First-principles data

When *HCOOH → *COOH + *H on C₆H₆*-precovered Mo(110), 1.7 C₆H₆* nm⁻² (slab area 1.75 × 10⁻¹⁴ cm² per cell) is calculated with harmonic transition-state theory on RPBE//rev-vdW-DF2 (remark: the barrier may be too high, as the path starts above the reactants' lowest state), the log10 of the forward rate constant in s⁻¹ at 200 °C is 12.6, the log10 of the forward rate constant in s⁻¹ at 300 °C is 12.8, the log10 of the forward rate constant in s⁻¹ at 400 °C is 12.9 and the log10 of the site-normalized backward rate constant in s⁻¹ at unit coverages, 300 °C is 6.8.
When the reaction Al(EtCp)I2* → Al(EtCp)I* + I* on Al/Ir-terminated IrAl(110) is calculated with harmonic transition-state theory on r²SCAN+rVV10//rev-vdW-DF2 (remark: the same calculation in rev-vdW-DF2 missed its lab check on barriers; an adsorbate's ring lies on the surface, and has nearly left its metal; DFT didn't follow the whole path), the log10 of the forward rate constant in s⁻¹ at 200 °C is 12.2, the log10 of the forward rate constant in s⁻¹ at 300 °C is 12.2, the log10 of the forward rate constant in s⁻¹ at 400 °C is 12.3 and the log10 of the site-normalized backward rate constant in s⁻¹ at unit coverages, 300 °C is 7.8.
We ran harmonic transition-state theory on RPBE//rev-vdW-DF2 on the reaction Ti(CH3CH(CH2)O)(CH3CH(CH3)O)3* → Ti(CH3CH(CH3)O)3* + CH3CH(CH2)O* on Si/Ti-terminated C54-TiSi2(131) (axes a < b < c) (remark: the saddle has no imaginary mode on a rigid slab) and found that its log10 of the forward rate constant in s⁻¹ at 200 °C is 9.9, its log10 of the forward rate constant in s⁻¹ at 300 °C is 10.4, its log10 of the forward rate constant in s⁻¹ at 400 °C is 10.7 and its log10 of the site-normalized backward rate constant in s⁻¹ at unit coverages, 300 °C is -7.4.
When the reaction Ni(acac)2* → Ni(acac)* + acac* on Al/Ni-terminated NiAl(110) precovered with 1.8 CH3CH(CH2)CH3 per nm² (1.64 nm² cell, acac: acetylacetonate) is calculated with harmonic transition-state theory on RPBE//rev-vdW-DF2 (remark: the barrier may be far too high, as the top wasn't joined to the reactant; no saddle, as the path falls straight to the products; may be too fast, as any rise to the separated fragments isn't counted; the reactant is unbound in this method, so this means little), the log10 of the forward rate constant in s⁻¹ at 200 °C is 5.0, the log10 of the forward rate constant in s⁻¹ at 300 °C is 6.3 and the log10 of the forward rate constant in s⁻¹ at 400 °C is 7.2.
We ran harmonic transition-state theory on optB88-vdW//rev-vdW-DF2 on H₂O* → OH* + H*, Ru(10-15), 1.2 chd nm⁻² precoverage (1.69 nm² cell, chd: 1,3-cyclohexadiene) (remark: the same calculation in rev-vdW-DF2 missed its lab check on clean surfaces' barriers) and found that its log10 of the forward rate constant in s⁻¹ at 200 °C is 7.9, its log10 of the forward rate constant in s⁻¹ at 300 °C is 8.7, its log10 of the forward rate constant in s⁻¹ at 400 °C is 9.3 and its log10 of the site-normalized backward rate constant in s⁻¹ at unit coverages, 300 °C is 1.3.
We ran harmonic transition-state theory on RPBE//rev-vdW-DF2 on the reaction Ir(EtCp)(cod)* → Ir(cyclo[C(CHCH3)CHCHCHCH])(cod)* + H* on Ir(111) precovered with 5.6 CO per nm² (1.61 nm² cell, cod: 1,5-cyclooctadiene) (remark: the barrier may be too high, as the path starts above the reactants' lowest state; only an estimate, as no saddle converged; may be too fast, as any rise to the separated fragments isn't counted; the reactant is unbound in this method, so this means little) and found that its log10 of the forward rate constant in s⁻¹ at 200 °C is 1.0, its log10 of the forward rate constant in s⁻¹ at 300 °C is 3.1 and its log10 of the forward rate constant in s⁻¹ at 400 °C is 4.6.
When the dissociation of adsorbed SiH₃Cl into adsorbed SiH₂Cl and H on I-covered, Si-terminated tetragonal MoSi₂(112) (5.6 I nm⁻²) (slab area 1.24 × 10⁻¹⁴ cm² per cell) is calculated with harmonic transition-state theory on RPBE//rev-vdW-DF2 (remark: the surface itself rearranges; the layer rearranges into a higher form than its reference, and a lower one may exist; the search may have missed a lower arrangement of the layer), the log10 of the forward rate constant in s⁻¹ at 200 °C is -12.3, the log10 of the forward rate constant in s⁻¹ at 300 °C is -8.2, the log10 of the forward rate constant in s⁻¹ at 400 °C is -5.3 and the log10 of the probability of reaction per impinging gas molecule at 300 °C, provided the layer does not block it is -24.1.
When the reaction O2* → 2 O* on Si-terminated Mo3Si(110) precovered with 17.0 O per nm² (slab area 1.35 × 10⁻¹⁴ cm² per cell) is calculated with harmonic transition-state theory on optB88-vdW//rev-vdW-DF2 (remark: the same calculation in rev-vdW-DF2 missed its lab check on clean surfaces' barriers; the surface itself rearranges; the layer rearranges into a lower form than its reference; an adsorbed state may be short-lived; it may split as it lands; the layer has a lower arrangement that the search missed; counts from the reactant's rearranged layer; the search may have missed a lower arrangement of the layer; may include a further rebuilding of the surface), the log10 of the forward rate constant in s⁻¹ at 200 °C is 8.1, the log10 of the forward rate constant in s⁻¹ at 300 °C is 9.0 and the log10 of the forward rate constant in s⁻¹ at 400 °C is 9.6.
We ran harmonic transition-state theory on r²SCAN+rVV10//rev-vdW-DF2 on the reaction Al(CH3)(Cp)* → Al(CH3)* + (Cp)* on Al/Cu-terminated η2-CuAl(001) (axes b < c < a) (remark: the same calculation in rev-vdW-DF2 missed its lab check on barriers; the saddle has no imaginary mode on a rigid slab) and found that its log10 of the forward rate constant in s⁻¹ at 200 °C is 11.8, its log10 of the forward rate constant in s⁻¹ at 300 °C is 12.0, its log10 of the forward rate constant in s⁻¹ at 400 °C is 12.2 and its log10 of the site-normalized backward rate constant in s⁻¹ at unit coverages, 300 °C is 8.1.
We ran harmonic transition-state theory on r²SCAN+rVV10//rev-vdW-DF2 on the reaction Rh(cyclo[CCH2CH2CHCHCH2CH2CH])(acac)* → Rh(acac)* + cyclo[CCH2CH2CHCHCH2CH2CH]* on Rh(100) (acac: acetylacetonate) (remark: the same calculation in rev-vdW-DF2 missed its lab check on barriers; a much lower path may exist; DFT didn't follow the whole path) and found that its log10 of the forward rate constant in s⁻¹ at 200 °C is -0.7, its log10 of the forward rate constant in s⁻¹ at 300 °C is 1.9, its log10 of the forward rate constant in s⁻¹ at 400 °C is 3.7 and its log10 of the site-normalized backward rate constant in s⁻¹ at unit coverages, 300 °C is 2.6.
We ran harmonic transition-state theory on r²SCAN+rVV10//rev-vdW-DF2 on the elementary step CH₃CH₂OH* + * → CH₃CH₂O* + H* on Pt(111) (remark: the same calculation in rev-vdW-DF2 missed its lab check on barriers) and found that its log10 of the forward rate constant in s⁻¹ at 200 °C is 4.8, its log10 of the forward rate constant in s⁻¹ at 300 °C is 6.2, its log10 of the forward rate constant in s⁻¹ at 400 °C is 7.1, its log10 of the site-normalized backward rate constant in s⁻¹ at unit coverages, 300 °C is 7.5 and its base-10 logarithm of the reactive sticking coefficient at 300 °C is -2.9.
When the reaction NH₃* + O* → NH₂* + OH* on Al-terminated D023-ZrAl₃(110) is calculated with harmonic transition-state theory on optB88-vdW//rev-vdW-DF2 (remark: the same calculation in rev-vdW-DF2 missed its lab check on barriers; the barrier may be too low, as DFT didn't follow the whole path), the lg(kf/s⁻¹) at 200 °C, site-normalised, unit coverages is 4.5, the lg(kf/s⁻¹) at 300 °C, site-normalised, unit coverages is 5.7, the lg(kf/s⁻¹) at 400 °C, site-normalised, unit coverages is 6.6 and the log10 of the site-normalized backward rate constant in s⁻¹ at unit coverages, 300 °C is 3.8.
When the elementary step HCl* → Cl* + H* on the (110) surface of RhAl terminated by both Al and Rh, pre-covered with 6.9 Cl per nm² (slab area 1.01 × 10⁻¹⁴ cm² per cell) is calculated with harmonic transition-state theory on RPBE//rev-vdW-DF2 (remark: an adsorbed state may be short-lived; the reactant is unbound in this method, so this means little), the log10 of the forward rate constant in s⁻¹ at 200 °C is 9.4, the log10 of the forward rate constant in s⁻¹ at 300 °C is 10.1 and the log10 of the forward rate constant in s⁻¹ at 400 °C is 10.6.
When the reaction SiCl* → Cl* + Si* on Ni-terminated δ-Ni2Si(100) (axes b < a < c) precovered with 3.8 SiCl per nm² (slab area 1.05 × 10⁻¹⁴ cm² per cell) is calculated with harmonic transition-state theory on r²SCAN+rVV10//rev-vdW-DF2 (remark: the same calculation in rev-vdW-DF2 missed its lab check on clean surfaces' barriers), the log10 of the forward rate constant in s⁻¹ at 200 °C is 4.5, the log10 of the forward rate constant in s⁻¹ at 300 °C is 5.9, the log10 of the forward rate constant in s⁻¹ at 400 °C is 6.9 and the log10 of the site-normalized backward rate constant in s⁻¹ at unit coverages, 300 °C is 8.0.
When the reaction SiH2F2* → SiHF2* + H* on Si-terminated Mo5Si3(110) is calculated with harmonic transition-state theory on optB88-vdW//rev-vdW-DF2 (remark: the same calculation in rev-vdW-DF2 missed its lab check on barriers; the barrier may be too low, as DFT didn't follow the whole path; it probably has a faster way to split), the log10 of the forward rate constant in s⁻¹ at 200 °C is 12.4, the log10 of the forward rate constant in s⁻¹ at 300 °C is 12.4, the log10 of the forward rate constant in s⁻¹ at 400 °C is 12.4, the log10 of the site-normalized backward rate constant in s⁻¹ at unit coverages, 300 °C is 6.1 and the base-10 logarithm of the reactive sticking coefficient at 300 °C is 0.0.
When the reaction Co(iPr-dad)2* → Co(iPr-dad)* + iPr-dad* on Co/Si-terminated CoSi(100) precovered with 0.6 iPr-dad per nm² (1.56 nm² cell, iPr-dad: 1,4-diisopropyl-1,4-diazabutadiene) is calculated with harmonic transition-state theory on optB88-vdW//rev-vdW-DF2 (remark: the same calculation in rev-vdW-DF2 missed its lab check on clean surfaces' barriers; close to its periodic image, so may depend on the cell's size; a lower path may have been missed; only an estimate, as no saddle converged; may be too fast, as any rise to the separated fragments isn't counted), the log10 of the forward rate constant in s⁻¹ at 200 °C is -8.3, the log10 of the forward rate constant in s⁻¹ at 300 °C is -4.8 and the log10 of the forward rate constant in s⁻¹ at 400 °C is -2.3.
We ran harmonic transition-state theory on rev-vdW-DF2 on the reaction Ti(N(CH3)2)3(Cp)* + H* → Ti(N(CH3)2)2(Cp)* + HN(CH3)2* on N/Ti-terminated TiN(100) (remark: this method missed its lab check on barriers) and found that its lg(kf/s⁻¹) at 200 °C, site-normalised, unit coverages is -2.4, its lg(kf/s⁻¹) at 300 °C, site-normalised, unit coverages is 0.4, its lg(kf/s⁻¹) at 400 °C, site-normalised, unit coverages is 2.3 and its log10 of the site-normalized backward rate constant in s⁻¹ at unit coverages, 300 °C is -16.7.
We ran harmonic transition-state theory on RPBE//rev-vdW-DF2 on Al(CH₃)₂Cl* → Al(CH₃)₂* + Cl* on Al/Co-terminated CoAl(110) with 6.6 preadsorbed CH₃ per nm² (slab area 0.91 × 10⁻¹⁴ cm² per cell) (remark: the layer rearranges into a higher form than its reference, and a lower one may exist; an adsorbed state may be short-lived; the barrier may be too high, as the path starts above the reactants' lowest state; the saddle has no imaginary mode on a rigid slab; the reactant is unbound in this method, so this means little) and found that its log10 of the forward rate constant in s⁻¹ at 200 °C is 3.5, its log10 of the forward rate constant in s⁻¹ at 300 °C is 5.1 and its log10 of the forward rate constant in s⁻¹ at 400 °C is 6.2.
When scission of surface-bound Hf(HCl)(NH)Cl₃ into surface-bound Hf(NH)Cl₃ and HCl on the Hf/N termination of HfN(100) is calculated with harmonic transition-state theory on optB88-vdW//rev-vdW-DF2 (remark: the same calculation in rev-vdW-DF2 missed its lab check on barriers; freeing the products takes more than this barrier; only an estimate, as no saddle converged; a reactant or product has no intact minimum), the log10 of the forward rate constant in s⁻¹ at 200 °C is 9.6, the log10 of the forward rate constant in s⁻¹ at 300 °C is 10.0 and the log10 of the forward rate constant in s⁻¹ at 400 °C is 10.4.
When the reaction Ru(OH)* → RuO* + H* on Al/Ru-terminated RuAl(110) is calculated with harmonic transition-state theory on RPBE//rev-vdW-DF2, the log10 of the forward rate constant in s⁻¹ at 200 °C is 0.6, the log10 of the forward rate constant in s⁻¹ at 300 °C is 2.5, the log10 of the forward rate constant in s⁻¹ at 400 °C is 3.9 and the log10 of the site-normalized backward rate constant in s⁻¹ at unit coverages, 300 °C is 2.4.
When the reaction SiH3CH3* → SiH2CH3* + H* on Ru/Si-terminated CsCl-type RuSi(110) precovered with 13.4 O per nm² (0.97 nm² cell) is calculated with harmonic transition-state theory on RPBE//rev-vdW-DF2 (remark: the surface itself rearranges; the layer rearranges into a lower form than its reference; it may split as it lands; the layer has a lower arrangement that the search missed; counts from the reactant's rearranged layer; the top may be too high, as its layer is in a higher form than the reactant's; may include a further rebuilding of the surface; the barrier may be too low, as DFT didn't follow the whole path; the reactant is unbound in this method, so this means little), the log10 of the forward rate constant in s⁻¹ at 200 °C is -10.0, the log10 of the forward rate constant in s⁻¹ at 300 °C is -6.4 and the log10 of the forward rate constant in s⁻¹ at 400 °C is -3.9.
We ran harmonic transition-state theory on r²SCAN+rVV10//rev-vdW-DF2 on Ta(CH₃)₃Cl₂(a) → Ta(CH₃)₂Cl₂(a) + CH₃(a) on Al-terminated Al₃Ta(110) with 3.6 adsorbed CH₃CH(CH₂)CH₃ per nm² (slab area 1.4 × 10⁻¹⁴ cm² per cell) (remark: the same calculation in rev-vdW-DF2 missed its lab check on clean surfaces' barriers; may be too fast, as any rise to the separated fragments isn't counted; DFT didn't follow the whole path) and found that its log10 of the forward rate constant in s⁻¹ at 200 °C is -0.3, its log10 of the forward rate constant in s⁻¹ at 300 °C is 1.8, its log10 of the forward rate constant in s⁻¹ at 400 °C is 3.3 and its log10 of the probability of reaction per impinging gas molecule at 300 °C, provided the layer does not block it is -11.7.
We ran harmonic transition-state theory on RPBE//rev-vdW-DF2 on the SiH₃SiH₂–H bond-breaking step Si₂H₆* → SiH₃SiH₂* + H* on Si-terminated CoSi₂(111) with 1.8 PF₃ nm⁻² preadsorbed (slab area 1.12 × 10⁻¹⁴ cm² per cell) (remark: the barrier may be far too high, as the top wasn't joined to the reactant; no saddle, as the path falls straight to the products; the reactant is unbound in this method, so this means little) and found that its log10 of the forward rate constant in s⁻¹ at 200 °C is 6.9, its log10 of the forward rate constant in s⁻¹ at 300 °C is 7.8 and its log10 of the forward rate constant in s⁻¹ at 400 °C is 8.4.
We ran harmonic transition-state theory on rev-vdW-DF2 on the reaction Al(dmap)* → Al* + dmap* on Al/Cu-terminated θ-CuAl2(101) (dmap: 1-dimethylamino-2-propoxide) (remark: this method missed its lab check on barriers; the saddle has no imaginary mode on a rigid slab) and found that its log10 of the forward rate constant in s⁻¹ at 200 °C is 2.2, its log10 of the forward rate constant in s⁻¹ at 300 °C is 4.1, its log10 of the forward rate constant in s⁻¹ at 400 °C is 5.5 and its log10 of the site-normalized backward rate constant in s⁻¹ at unit coverages, 300 °C is 7.3.